HSE06-D3(BJ)//r²SCAN+rVV10 run on Si(100)-(2×1) slab fully H-capped at the dimers, one H per dimer atom, etch step (*O)2(*SiH)SiH + F2(g) → (*O)2SiHF + *SiHF (F2 breaking the Si-Si dimer bond; O inserted in two of its back bonds), 1.18 nm^2 surface supercell (remark: not checked against measurements) finished: ΔE_rxn (separated reactants → product) = -8.51 eV, ΔE (separated reactants → product, best site) = -8.57 eV
rev-vdW-DF2 run on the reaction SiH4* + Cl* → SiH3* + HCl* on W(110) (remark: not checked against measurements) finished: reaction energy at infinite separation of the adsorbed species = 2.01 eV
optB88-vdW//rev-vdW-DF2 run on elementary step Mo(NH3)F* → Mo(NH3)* + F* on β-Mo2N(001) (Mo/N termination) (remark: this method puts whole depositions too far uphill) finished: reaction energy at infinite separation of the adsorbed species = 0.19 eV
RPBE//rev-vdW-DF2 run on reaction of adsorbed NH3 with adsorbed F to give adsorbed NH2 and HF on the Si-terminated hexagonal MoSi2(10-11) surface (remark: not checked against measurements) finished: reaction energy at infinite separation of the adsorbed species = 0.68 eV
r²SCAN+rVV10//rev-vdW-DF2 run on *CH3CH(CH2)OH → *CH3C(CH2)OH + *H over Rh(111) (remark: not checked against measurements; the slab's lower magnetic state isn't used) finished: reaction energy at infinite separation of the adsorbed species = -0.43 eV
r²SCAN+rVV10//rev-vdW-DF2 run on *Al(CH3CH(CH2)CH3)3Cl + *ScCl2 → *Al(CH3CH(CH2)CH3)2Cl + *Sc(CH3CH(CH2)CH3)Cl2 over Al3Sc(111) (Al/Sc-terminated) (remark: this method puts whole depositions too far uphill) finished: reaction energy at infinite separation of the adsorbed species = -0.97 eV
r²SCAN on r²SCAN+rVV10 geometries run on amorphous phase of Zn2SiO4, reaction Zn-O + H2O → Zn-OH + H-O of one molecule with one Zn-O bond, for a single typical 1.9 Å bond, target Zn 4-fold coordinated by O, leaving O attached to 1 Si and 2 Zn at 113° and 119° to the bond (remark: the same calculation in r2SCAN+rVV10 missed its lab check on reaction energies; a learned potential made the glass; other bonds change too; the search is unsure in glasses with a metal; the attacked bond doesn't fully break; includes a lasting rearrangement of the glass) finished: ΔE_r with respect to the isolated gas molecule and the empty glass host (exothermic if < 0) = 0.95 eV
RPBE//r²SCAN+rVV10 run on a-Si3N4 surface at coverages of 4.3 nm⁻² for NH2 and 4.3 nm⁻² for NH, etch step (*N)2SiF2 + H2O(g) → (*N)SiF2(OH) + *NH (H2O breaking the Si-N back bond; once the site has reacted with 1 HF), Si site, starting coordination 2 F (1.59, 1.60 Å) + 2 N (1.72, 1.73 Å), rupture of the 1.72 Å bond, lateral cell area 1.16 nm² (remark: not checked against measurements; its edge-sharing tetrahedra may be unusually reactive; one patch of a glass that a learned potential made; one site of one small amorphous model; the surface is metastable, as it has a lower form) finished: ΔE (separated reactants → product) = 0.06 eV
rev-vdW-DF2//r²SCAN+rVV10 run on clean CoSi2(111) surface terminated by a Si-Co-Si trilayer, etch step ClF3(g) → Cl (on 1 Co and 1 Si) + 3 F (each on 1 Si) (ClF3 breaking its Cl-F bond), 1.10 nm^2 surface supercell (remark: not checked against measurements; other bonds change too) finished: ΔE_rxn (separated reactants → product) = -11.01 eV
rev-vdW-DF2 run on reaction (Cp)* → CHCHCHCHCH* on Al/Rh-terminated RhAl(110) (remark: not checked against measurements) finished: reaction energy at infinite separation of the adsorbed species = 0.97 eV
rev-vdW-DF2 run on surface reaction CH2_ads → CH_ads + H_ads on CoAl(110), Al/Co termination (remark: not checked against measurements) finished: reaction energy at infinite separation of the adsorbed species = -0.65 eV
rev-vdW-DF2 run on the reaction MoO2(CH3)Cl* → MoO2Cl* + CH3* on Mo(110) (remark: this method puts whole depositions too far uphill) finished: reaction energy at infinite separation of the adsorbed species = -0.40 eV